DFT results

crystal; symmetry; method; result; expt.
rhombohedral Ba2HgSbO6; #148; r2SCAN meta-GGA; "density 7.71 g/cm³; energy above competing phases 72 meV/atom; cohesive energy 4.30 eV/atom; states at Fermi level 0.32 per eV per atom"; -
cubic LiAl7; #225; time-dependent r2SCAN; main peak of electron energy loss by TDDFT 15.1 eV; -
monoclinic CsBiO2; #15; r2SCAN, averaged at 300 K; mean hole mass 3.06 mₑ; -
RbCo2As2; I4/mmm; r2SCAN meta-GGA; calculated band gap 0.00 eV; -
orthorhombic BaNiSn2; #63; r2SCAN, for the best-conducting or the mean polarisation; energy of the lowest plasmon for the best-conducting or the mean polarisation 11.42 eV; -
SrIF; P4/nmm; r2SCAN meta-GGA; calculated band gap 5.13 eV; -
Sb2Te3; C2/m; optB86b-vdW; formation energy -0.11 eV/atom; Sb2Te3 (rhombohedral, R-3m): formation enthalpy -56.5 kJ/mol (298 K)
RhSiP; F-43m; GGA-PBEsol; volume 14.9 Å³/atom; -